Relaxed structures from a DFT study of TiCp2 adsorbed on Si-terminated TiSi(210) (axes b < c < a)

They can include metastable forms and reference structures, such as a clean host or a free molecule. Learned potentials proposed many of the starting structures, and made any amorphous part.

A slab (C10H10Si64Ti65, net moment 1.1 μB), relaxed in rev-vdW-DF2 with the first 72 atoms held:
149
Lattice="13.9654 0 0 -0.3216 13.9617 0 0 0 27.5" pbc="T T F"
Si 6.966 1.031 6
Si 13.211 1.752 6
Si 3.394 4.522 6
Si 9.639 5.242 6
Si -0.178 8.012 6
Si 6.067 8.733 6
Si 10.216 11.503 6
Si 2.496 12.223 6
Ti 4.547 0.161 6.142
Ti 8.825 2.804 6.142
Ti 0.975 3.652 6.142
Ti 5.253 6.295 6.142
Ti 11.369 7.142 6.142
Ti 1.682 9.785 6.142
Ti 7.797 10.633 6.142
Ti 12.075 13.275 6.142
Ti 1.365 0.478 6.636
Ti 5.644 3.121 6.636
Ti 11.759 3.969 6.636
Ti 2.072 6.612 6.636
Ti 8.187 7.459 6.636
Ti 12.466 10.102 6.636
Ti 4.616 10.95 6.636
Ti 8.894 13.593 6.636
Si 10.945 1.531 6.778
Si 3.225 2.251 6.778
Si 7.373 5.021 6.778
Si 13.618 5.742 6.778
Si 3.802 8.511 6.778
Si 10.047 9.232 6.778
Si 0.23 12.002 6.778
Si 6.475 12.723 6.778
Si 1.505 2.589 8.426
Si 7.75 3.309 8.426
Si 11.899 6.079 8.426
Si 4.179 6.8 8.426
Si 8.327 9.57 8.426
Si 0.607 10.29 8.426
Si 4.755 13.06 8.426
Si 11.001 13.781 8.426
Ti 6.936 0.871 8.568
Ti 13.052 1.719 8.568
Ti 3.365 4.362 8.568
Ti 9.48 5.209 8.568
Ti 13.758 7.852 8.568
Ti 5.908 8.7 8.568
Ti 10.186 11.343 8.568
Ti 2.336 12.19 8.568
Ti 3.755 1.188 9.062
Ti 9.87 2.036 9.062
Ti 0.183 4.679 9.062
Ti 6.298 5.526 9.062
Ti 10.577 8.169 9.062
Ti 2.727 9.017 9.062
Ti 7.005 11.66 9.062
Ti 13.12 12.507 9.062
Si 1.336 0.318 9.204
Si 5.484 3.088 9.204
Si 11.73 3.809 9.204
Si 1.913 6.579 9.204
Si 8.158 7.299 9.204
Si 12.306 10.069 9.204
Si 4.586 10.79 9.204
Si 8.735 13.559 9.204
Si 13.582 0.656 10.852
Si 5.862 1.377 10.852
Si 10.01 4.146 10.852
Si 2.29 4.867 10.852
Si 6.438 7.637 10.852
Si 12.683 8.357 10.852
Si 2.866 11.127 10.852
Si 9.112 11.848 10.852
Ti 1.48 2.415 11.039
Ti 7.573 3.284 11.034
Ti 11.88 5.907 11.035
Ti 4.01 6.768 11.045
Ti 8.303 9.398 11.033
Ti 0.434 10.263 11.04
Ti 4.731 12.887 11.039
Ti 10.828 13.753 11.04
Ti 7.976 0.101 11.508
Ti 12.255 2.741 11.51
Ti 4.404 3.589 11.505
Ti 8.683 6.23 11.534
Ti 0.831 7.079 11.511
Ti 5.109 9.723 11.499
Ti 11.226 10.571 11.508
Ti 1.538 13.21 11.508
Si 3.629 1.109 11.623
Si 9.799 1.911 11.619
Si 0.06 4.6 11.626
Si 10.452 8.097 11.63
Si 2.652 8.891 11.626
Si 6.88 11.585 11.622
Si 13.044 12.383 11.628
Si 6.225 5.394 11.657
Ti 5.722 1.358 13.348
Ti 10.017 4.017 13.342
Ti 13.568 0.526 13.356
Ti 2.158 4.853 13.355
Ti 6.403 7.504 13.366
Ti 12.565 8.351 13.353
Ti 2.849 11.003 13.35
Ti 8.978 11.839 13.353
Si 8.176 2.199 13.466
Si 0.379 2.994 13.529
Si 4.605 5.68 13.547
Si 10.818 6.493 13.498
Si 1.045 9.175 13.529
Si 7.197 9.976 13.489
Si 11.43 12.664 13.53
Si 3.627 13.466 13.528
Ti 10.424 0.825 13.763
Ti 2.524 1.711 13.763
Ti 12.938 5.206 13.774
Ti 3.288 7.807 13.77
Ti 9.346 8.691 13.8
Ti 13.676 11.294 13.769
Ti 5.781 12.197 13.765
Ti 6.871 4.344 13.889
Si 8.55 6.212 14.136
Si 12.075 2.715 14.19
Si 4.356 3.402 14.167
Si 0.818 6.9 14.191
Si 4.921 9.711 14.163
Si 11.209 10.385 14.181
Si 1.353 13.188 14.185
Si 7.634 13.893 14.188
H 6.854 3.21 15.572
H 8.991 9.245 15.795
H 9.44 3.48 16.314
C 7.239 3.943 16.327
H 6.393 8.916 16.435
C 8.596 8.505 16.518
Ti 7.898 6.188 16.649
C 8.578 3.891 16.837
C 7.242 8.481 16.958
H 5.321 4.619 17.278
C 6.399 4.492 17.35
H 10.48 7.724 17.446
C 9.401 7.848 17.492
C 8.569 4.452 18.126
C 7.209 7.82 18.206
C 7.221 4.802 18.45
C 8.543 7.445 18.542
H 9.436 4.576 18.77
H 6.32 7.648 18.807
H 6.891 5.245 19.386
H 8.852 6.936 19.45

A slab (C10H10Si64Ti65, net moment 1.1 μB), relaxed in rev-vdW-DF2 with the first 72 atoms held:
149
Lattice="13.9654 0 0 -0.3216 13.9617 0 0 0 27.5" pbc="T T F"
Si 6.966 1.031 6
Si 13.211 1.752 6
Si 3.394 4.522 6
Si 9.639 5.242 6
Si -0.178 8.012 6
Si 6.067 8.733 6
Si 10.216 11.503 6
Si 2.496 12.223 6
Ti 4.547 0.161 6.142
Ti 8.825 2.804 6.142
Ti 0.975 3.652 6.142
Ti 5.253 6.295 6.142
Ti 11.369 7.142 6.142
Ti 1.682 9.785 6.142
Ti 7.797 10.633 6.142
Ti 12.075 13.275 6.142
Ti 1.365 0.478 6.636
Ti 5.644 3.121 6.636
Ti 11.759 3.969 6.636
Ti 2.072 6.612 6.636
Ti 8.187 7.459 6.636
Ti 12.466 10.102 6.636
Ti 4.616 10.95 6.636
Ti 8.894 13.593 6.636
Si 10.945 1.531 6.778
Si 3.225 2.251 6.778
Si 7.373 5.021 6.778
Si 13.618 5.742 6.778
Si 3.802 8.511 6.778
Si 10.047 9.232 6.778
Si 0.23 12.002 6.778
Si 6.475 12.723 6.778
Si 1.505 2.589 8.426
Si 7.75 3.309 8.426
Si 11.899 6.079 8.426
Si 4.179 6.8 8.426
Si 8.327 9.57 8.426
Si 0.607 10.29 8.426
Si 4.755 13.06 8.426
Si 11.001 13.781 8.426
Ti 6.936 0.871 8.568
Ti 13.052 1.719 8.568
Ti 3.365 4.362 8.568
Ti 9.48 5.209 8.568
Ti 13.758 7.852 8.568
Ti 5.908 8.7 8.568
Ti 10.186 11.343 8.568
Ti 2.336 12.19 8.568
Ti 3.755 1.188 9.062
Ti 9.87 2.036 9.062
Ti 0.183 4.679 9.062
Ti 6.298 5.526 9.062
Ti 10.577 8.169 9.062
Ti 2.727 9.017 9.062
Ti 7.005 11.66 9.062
Ti 13.12 12.507 9.062
Si 1.336 0.318 9.204
Si 5.484 3.088 9.204
Si 11.73 3.809 9.204
Si 1.913 6.579 9.204
Si 8.158 7.299 9.204
Si 12.306 10.069 9.204
Si 4.586 10.79 9.204
Si 8.735 13.559 9.204
Si 13.582 0.656 10.852
Si 5.862 1.377 10.852
Si 10.01 4.146 10.852
Si 2.29 4.867 10.852
Si 6.438 7.637 10.852
Si 12.683 8.357 10.852
Si 2.866 11.127 10.852
Si 9.112 11.848 10.852
Ti 1.476 2.419 11.045
Ti 7.578 3.281 11.039
Ti 11.877 5.901 11.034
Ti 4.007 6.772 11.034
Ti 8.303 9.396 11.04
Ti 0.435 10.267 11.035
Ti 4.732 12.886 11.04
Ti 10.827 13.752 11.039
Ti 7.974 0.097 11.508
Ti 12.255 2.74 11.505
Ti 4.406 3.586 11.499
Ti 8.685 6.231 11.508
Ti 0.831 7.079 11.534
Ti 5.113 9.721 11.508
Ti 11.227 10.57 11.51
Ti 1.539 13.21 11.511
Si 3.63 1.111 11.626
Si 9.794 1.909 11.623
Si 6.227 5.399 11.623
Si 10.453 8.095 11.619
Si 2.657 8.89 11.631
Si 6.882 11.58 11.628
Si 13.044 12.383 11.626
Si 0.052 4.603 11.657
Ti 9.994 4.006 13.348
Ti 12.553 8.361 13.343
Ti 13.57 0.523 13.355
Ti 5.737 1.355 13.35
Ti 2.157 4.829 13.366
Ti 6.432 7.502 13.353
Ti 2.862 11.008 13.354
Ti 8.982 11.83 13.356
Si 8.181 2.19 13.528
Si 0.376 2.989 13.547
Si 4.61 5.68 13.49
Si 10.778 6.479 13.464
Si 1.045 9.219 13.498
Si 7.2 9.973 13.531
Si 11.431 12.664 13.529
Si 3.63 13.472 13.529
Ti 10.42 0.817 13.763
Ti 2.532 1.721 13.77
Ti 6.863 4.315 13.765
Ti 3.276 7.799 13.799
Ti 9.353 8.695 13.763
Ti 13.675 11.309 13.774
Ti 5.779 12.187 13.769
Ti 12.952 5.224 13.889
Si 0.816 6.944 14.138
Si 12.069 2.688 14.166
Si 4.399 3.397 14.162
Si 8.517 6.206 14.189
Si 4.927 9.699 14.182
Si 11.205 10.389 14.19
Si 1.361 13.193 14.191
Si 7.634 13.873 14.185
H 11.805 5.196 15.56
H 3.818 7.46 15.809
C 12.533 5.581 16.319
H 12.031 7.773 16.331
H 3.563 4.844 16.418
C 3.096 7.034 16.53
Ti 0.798 6.278 16.651
C 12.456 6.912 16.845
C 3.107 5.674 16.952
H 13.24 3.663 17.249
C 13.095 4.738 17.334
C 2.417 7.808 17.515
H 2.266 8.885 17.483
C 13.014 6.898 18.136
C 2.446 5.607 18.199
C 13.389 5.552 18.444
C 2.037 6.926 18.554
H 2.296 4.705 18.787
H 13.122 7.759 18.791
H 13.838 5.219 19.376
H 1.521 7.21 19.466

A slab (C10H10Si64Ti65, net moment 1 μB), relaxed in rev-vdW-DF2 with the first 72 atoms held:
149
Lattice="13.9654 0 0 -0.3216 13.9617 0 0 0 27.5" pbc="T T F"
Si 6.966 1.031 6
Si 13.211 1.752 6
Si 3.394 4.522 6
Si 9.639 5.242 6
Si -0.178 8.012 6
Si 6.067 8.733 6
Si 10.216 11.503 6
Si 2.496 12.223 6
Ti 4.547 0.161 6.142
Ti 8.825 2.804 6.142
Ti 0.975 3.652 6.142
Ti 5.253 6.295 6.142
Ti 11.369 7.142 6.142
Ti 1.682 9.785 6.142
Ti 7.797 10.633 6.142
Ti 12.075 13.275 6.142
Ti 1.365 0.478 6.636
Ti 5.644 3.121 6.636
Ti 11.759 3.969 6.636
Ti 2.072 6.612 6.636
Ti 8.187 7.459 6.636
Ti 12.466 10.102 6.636
Ti 4.616 10.95 6.636
Ti 8.894 13.593 6.636
Si 10.945 1.531 6.778
Si 3.225 2.251 6.778
Si 7.373 5.021 6.778
Si 13.618 5.742 6.778
Si 3.802 8.511 6.778
Si 10.047 9.232 6.778
Si 0.23 12.002 6.778
Si 6.475 12.723 6.778
Si 1.505 2.589 8.426
Si 7.75 3.309 8.426
Si 11.899 6.079 8.426
Si 4.179 6.8 8.426
Si 8.327 9.57 8.426
Si 0.607 10.29 8.426
Si 4.755 13.06 8.426
Si 11.001 13.781 8.426
Ti 6.936 0.871 8.568
Ti 13.052 1.719 8.568
Ti 3.365 4.362 8.568
Ti 9.48 5.209 8.568
Ti 13.758 7.852 8.568
Ti 5.908 8.7 8.568
Ti 10.186 11.343 8.568
Ti 2.336 12.19 8.568
Ti 3.755 1.188 9.062
Ti 9.87 2.036 9.062
Ti 0.183 4.679 9.062
Ti 6.298 5.526 9.062
Ti 10.577 8.169 9.062
Ti 2.727 9.017 9.062
Ti 7.005 11.66 9.062
Ti 13.12 12.507 9.062
Si 1.336 0.318 9.204
Si 5.484 3.088 9.204
Si 11.73 3.809 9.204
Si 1.913 6.579 9.204
Si 8.158 7.299 9.204
Si 12.306 10.069 9.204
Si 4.586 10.79 9.204
Si 8.735 13.559 9.204
Si 13.582 0.656 10.852
Si 5.862 1.377 10.852
Si 10.01 4.146 10.852
Si 2.29 4.867 10.852
Si 6.438 7.637 10.852
Si 12.683 8.357 10.852
Si 2.866 11.127 10.852
Si 9.112 11.848 10.852
Ti 1.48 2.413 11.043
Ti 7.576 3.284 11.032
Ti 11.875 5.907 11.036
Ti 4.01 6.771 11.046
Ti 8.302 9.398 11.038
Ti 0.433 10.264 11.038
Ti 4.732 12.886 11.04
Ti 10.827 13.753 11.04
Ti 7.973 0.094 11.502
Ti 12.255 2.741 11.51
Ti 4.41 3.591 11.548
Ti 8.686 6.232 11.5
Ti 0.828 7.08 11.493
Ti 5.109 9.72 11.511
Ti 11.225 10.572 11.507
Ti 1.536 13.208 11.51
Si 3.629 1.106 11.625
Si 9.798 1.909 11.617
Si 0.06 4.6 11.626
Si 10.453 8.095 11.62
Si 2.65 8.891 11.623
Si 6.88 11.58 11.628
Si 13.044 12.383 11.629
Si 6.232 5.394 11.655
Ti 5.731 1.334 13.342
Ti 10 4.021 13.346
Ti 2.153 4.852 13.347
Ti 12.552 8.351 13.349
Ti 13.566 0.527 13.357
Ti 6.41 7.505 13.37
Ti 2.851 10.994 13.356
Ti 8.979 11.833 13.355
Si 8.175 2.187 13.453
Si 0.373 2.996 13.535
Si 4.606 5.662 13.521
Si 10.776 6.493 13.518
Si 1.04 9.178 13.52
Si 7.192 9.976 13.528
Si 11.43 12.665 13.53
Si 3.622 13.458 13.529
Ti 10.424 0.826 13.763
Ti 2.509 1.692 13.761
Ti 12.915 5.206 13.76
Ti 3.286 7.797 13.761
Ti 9.352 8.707 13.758
Ti 13.672 11.293 13.769
Ti 5.777 12.189 13.77
Ti 6.85 4.309 13.879
Si 8.509 6.242 14.145
Si 0.787 6.908 14.141
Si 12.066 2.72 14.19
Si 4.365 3.371 14.248
Si 4.921 9.698 14.192
Si 11.204 10.389 14.186
Si 1.349 13.183 14.191
Si 7.633 13.884 14.184
H 7.92 3.703 15.487
H 1.926 4.887 15.784
H 3.269 7.237 16.181
C 7.143 3.852 16.286
H 6.268 1.785 16.454
Ti 4.999 4.613 16.615
C 2.641 5.109 16.576
C 3.316 6.335 16.794
C 6.454 2.756 16.908
H 7.742 5.862 17.093
C 7.236 4.913 17.251
C 2.916 4.248 17.673
H 2.525 3.243 17.807
C 4.016 6.245 18.023
C 6.071 3.166 18.195
C 6.566 4.489 18.411
H 4.623 7.029 18.468
C 3.732 4.968 18.582
H 5.495 2.576 18.905
H 6.434 5.077 19.315
H 4.081 4.603 19.543

A slab (C10H10Si64Ti65, net moment 1.1 μB), relaxed in rev-vdW-DF2 with the first 72 atoms held:
149
Lattice="13.9654 0 0 -0.3216 13.9617 0 0 0 27.5" pbc="T T F"
Si 6.966 1.031 6
Si 13.211 1.752 6
Si 3.394 4.522 6
Si 9.639 5.242 6
Si -0.178 8.012 6
Si 6.067 8.733 6
Si 10.216 11.503 6
Si 2.496 12.223 6
Ti 4.547 0.161 6.142
Ti 8.825 2.804 6.142
Ti 0.975 3.652 6.142
Ti 5.253 6.295 6.142
Ti 11.369 7.142 6.142
Ti 1.682 9.785 6.142
Ti 7.797 10.633 6.142
Ti 12.075 13.275 6.142
Ti 1.365 0.478 6.636
Ti 5.644 3.121 6.636
Ti 11.759 3.969 6.636
Ti 2.072 6.612 6.636
Ti 8.187 7.459 6.636
Ti 12.466 10.102 6.636
Ti 4.616 10.95 6.636
Ti 8.894 13.593 6.636
Si 10.945 1.531 6.778
Si 3.225 2.251 6.778
Si 7.373 5.021 6.778
Si 13.618 5.742 6.778
Si 3.802 8.511 6.778
Si 10.047 9.232 6.778
Si 0.23 12.002 6.778
Si 6.475 12.723 6.778
Si 1.505 2.589 8.426
Si 7.75 3.309 8.426
Si 11.899 6.079 8.426
Si 4.179 6.8 8.426
Si 8.327 9.57 8.426
Si 0.607 10.29 8.426
Si 4.755 13.06 8.426
Si 11.001 13.781 8.426
Ti 6.936 0.871 8.568
Ti 13.052 1.719 8.568
Ti 3.365 4.362 8.568
Ti 9.48 5.209 8.568
Ti 13.758 7.852 8.568
Ti 5.908 8.7 8.568
Ti 10.186 11.343 8.568
Ti 2.336 12.19 8.568
Ti 3.755 1.188 9.062
Ti 9.87 2.036 9.062
Ti 0.183 4.679 9.062
Ti 6.298 5.526 9.062
Ti 10.577 8.169 9.062
Ti 2.727 9.017 9.062
Ti 7.005 11.66 9.062
Ti 13.12 12.507 9.062
Si 1.336 0.318 9.204
Si 5.484 3.088 9.204
Si 11.73 3.809 9.204
Si 1.913 6.579 9.204
Si 8.158 7.299 9.204
Si 12.306 10.069 9.204
Si 4.586 10.79 9.204
Si 8.735 13.559 9.204
Si 13.582 0.656 10.852
Si 5.862 1.377 10.852
Si 10.01 4.146 10.852
Si 2.29 4.867 10.852
Si 6.438 7.637 10.852
Si 12.683 8.357 10.852
Si 2.866 11.127 10.852
Si 9.112 11.848 10.852
Ti 1.481 2.417 11.033
Ti 7.577 3.282 11.04
Ti 11.874 5.906 11.039
Ti 4.006 6.772 11.04
Ti 8.302 9.396 11.039
Ti 0.429 10.265 11.034
Ti 4.736 12.888 11.035
Ti 10.831 13.748 11.045
Ti 7.975 0.098 11.511
Ti 12.253 2.742 11.499
Ti 4.404 3.59 11.508
Ti 8.682 6.229 11.508
Ti 0.832 7.081 11.508
Ti 5.112 9.722 11.51
Ti 11.226 10.57 11.505
Ti 1.54 13.21 11.534
Si 3.63 1.116 11.63
Si 9.795 1.91 11.626
Si 0.058 4.604 11.622
Si 6.222 5.402 11.628
Si 10.451 8.09 11.623
Si 2.655 8.892 11.619
Si 6.882 11.581 11.626
Si 13.047 12.375 11.657
Ti 12.544 8.339 13.348
Ti 2.874 10.998 13.342
Ti 13.547 0.523 13.366
Ti 5.743 1.37 13.353
Ti 9.992 4.022 13.35
Ti 2.155 4.859 13.353
Ti 6.424 7.507 13.356
Ti 8.979 11.834 13.355
Si 8.188 2.195 13.529
Si 0.375 2.995 13.489
Si 4.608 5.683 13.531
Si 10.77 6.485 13.528
Si 1.033 9.18 13.466
Si 7.201 9.975 13.529
Si 11.427 12.661 13.547
Si 3.675 13.474 13.498
Ti 10.431 0.826 13.77
Ti 2.524 1.71 13.799
Ti 6.854 4.314 13.769
Ti 12.925 5.216 13.765
Ti 3.281 7.806 13.763
Ti 9.346 8.692 13.763
Ti 5.795 12.186 13.774
Ti 13.692 11.325 13.889
Si 1.406 13.193 14.137
Si 12.064 2.731 14.162
Si 4.386 3.404 14.181
Si 8.497 6.207 14.185
Si 0.812 6.912 14.189
Si 4.931 9.696 14.19
Si 11.178 10.383 14.166
Si 7.64 13.881 14.191
H 13.672 10.191 15.571
H 2.17 2.261 15.797
H 2.291 10.462 16.321
C 0.089 10.925 16.326
H 13.535 1.939 16.431
C 1.772 1.524 16.519
Ti 0.748 13.17 16.649
C 1.427 10.873 16.84
C 0.416 1.502 16.956
C 13.211 11.474 17.346
H 12.133 11.601 17.27
H 3.652 0.74 17.453
C 2.572 0.865 17.496
C 1.413 11.434 18.13
C 0.379 0.841 18.204
C 0.063 11.784 18.45
C 1.711 0.464 18.544
H 13.453 0.67 18.802
H 2.278 11.558 18.777
H -0.27 12.228 19.383
H 1.695 13.916 19.453

A slab (C10H10Si64Ti65, net moment 0.8 μB), relaxed in rev-vdW-DF2 with the first 72 atoms held:
149
Lattice="13.9654 0 0 -0.3216 13.9617 0 0 0 27.5" pbc="T T F"
Si 6.966 1.031 6
Si 13.211 1.752 6
Si 3.394 4.522 6
Si 9.639 5.242 6
Si -0.178 8.012 6
Si 6.067 8.733 6
Si 10.216 11.503 6
Si 2.496 12.223 6
Ti 4.547 0.161 6.142
Ti 8.825 2.804 6.142
Ti 0.975 3.652 6.142
Ti 5.253 6.295 6.142
Ti 11.369 7.142 6.142
Ti 1.682 9.785 6.142
Ti 7.797 10.633 6.142
Ti 12.075 13.275 6.142
Ti 1.365 0.478 6.636
Ti 5.644 3.121 6.636
Ti 11.759 3.969 6.636
Ti 2.072 6.612 6.636
Ti 8.187 7.459 6.636
Ti 12.466 10.102 6.636
Ti 4.616 10.95 6.636
Ti 8.894 13.593 6.636
Si 10.945 1.531 6.778
Si 3.225 2.251 6.778
Si 7.373 5.021 6.778
Si 13.618 5.742 6.778
Si 3.802 8.511 6.778
Si 10.047 9.232 6.778
Si 0.23 12.002 6.778
Si 6.475 12.723 6.778
Si 1.505 2.589 8.426
Si 7.75 3.309 8.426
Si 11.899 6.079 8.426
Si 4.179 6.8 8.426
Si 8.327 9.57 8.426
Si 0.607 10.29 8.426
Si 4.755 13.06 8.426
Si 11.001 13.781 8.426
Ti 6.936 0.871 8.568
Ti 13.052 1.719 8.568
Ti 3.365 4.362 8.568
Ti 9.48 5.209 8.568
Ti 13.758 7.852 8.568
Ti 5.908 8.7 8.568
Ti 10.186 11.343 8.568
Ti 2.336 12.19 8.568
Ti 3.755 1.188 9.062
Ti 9.87 2.036 9.062
Ti 0.183 4.679 9.062
Ti 6.298 5.526 9.062
Ti 10.577 8.169 9.062
Ti 2.727 9.017 9.062
Ti 7.005 11.66 9.062
Ti 13.12 12.507 9.062
Si 1.336 0.318 9.204
Si 5.484 3.088 9.204
Si 11.73 3.809 9.204
Si 1.913 6.579 9.204
Si 8.158 7.299 9.204
Si 12.306 10.069 9.204
Si 4.586 10.79 9.204
Si 8.735 13.559 9.204
Si 13.582 0.656 10.852
Si 5.862 1.377 10.852
Si 10.01 4.146 10.852
Si 2.29 4.867 10.852
Si 6.438 7.637 10.852
Si 12.683 8.357 10.852
Si 2.866 11.127 10.852
Si 9.112 11.848 10.852
Ti 1.476 2.421 11.032
Ti 7.598 3.265 11.039
Ti 11.868 5.913 11.034
Ti 4.012 6.766 11.045
Ti 8.298 9.404 11.041
Ti 0.433 10.262 11.04
Ti 4.729 12.888 11.04
Ti 10.836 13.729 10.997
Ti 7.993 0.1 11.516
Ti 12.295 2.759 11.462
Ti 4.406 3.597 11.485
Ti 8.685 6.233 11.507
Ti 0.834 7.087 11.505
Ti 5.109 9.718 11.512
Ti 11.225 10.573 11.5
Ti 1.535 13.213 11.511
Si 3.625 1.115 11.618
Si 0.06 4.62 11.614
Si 10.447 8.099 11.624
Si 2.652 8.893 11.628
Si 6.876 11.583 11.625
Si 13.05 12.384 11.615
Si 9.901 1.872 11.727
Si 6.239 5.388 11.665
Ti 13.569 0.536 13.343
Si 8.172 2.175 13.326
Ti 2.154 4.869 13.349
Ti 5.721 1.376 13.369
Ti 9.94 4.032 13.397
Ti 6.409 7.525 13.36
Ti 12.549 8.355 13.353
Ti 2.846 11.002 13.357
Ti 8.942 11.846 13.365
Si 11.398 12.676 13.424
Si 0.369 3.014 13.524
Si 4.614 5.69 13.533
Si 10.758 6.499 13.522
Si 1.037 9.176 13.534
Si 7.189 9.981 13.54
Si 3.616 13.476 13.524
Ti 2.495 1.706 13.745
Ti 12.917 5.219 13.748
Ti 13.665 11.287 13.741
Ti 3.276 7.806 13.771
Ti 9.345 8.719 13.765
Ti 5.751 12.181 13.755
Ti 6.87 4.257 13.871
Si 12.042 2.786 14.054
Si 4.306 3.41 14.101
Si 8.486 6.245 14.159
Si 0.804 6.903 14.188
Si 4.915 9.701 14.194
Si 11.204 10.413 14.169
Si 1.336 13.189 14.184
Si 7.546 13.925 14.227
Ti 10.459 0.744 14.52
Ti 8.284 2.301 15.799
H 6.234 4.742 15.823
H 12.261 12.975 16.146
C 11.429 13.656 16.302
C 6.798 3.948 16.368
H 9.663 12.28 16.365
C 10.065 13.29 16.404
C 11.86 1.095 16.465
H 12.785 1.663 16.497
H 5.283 2.289 16.512
C 9.645 0.51 16.717
C 10.559 1.615 16.737
C 6.207 2.736 16.868
H 8.623 5.07 17.04
H 8.618 0.477 17.101
H 10.376 2.643 17.051
C 7.977 4.202 17.147
C 7.039 2.231 17.882
C 8.126 3.135 18.059
H 6.878 1.308 18.435
H 8.934 3.013 18.778
